When interstitial O impurity at a Σ17 asymmetric high-angle grain boundary in bcc Mo (61.9°, (1 -5 5)/(-7 -1 1)) (site 3 of 60, sorted from most to least stable with an ML potential, 0.71 solute atoms nm⁻²) is calculated with RPBE (remark: not checked against measurements; the solute changed the boundary's structure), the impurity segregation energy from the most stable site in the molybdenum bulk (negative if the impurity is bound) is -2.14 eV.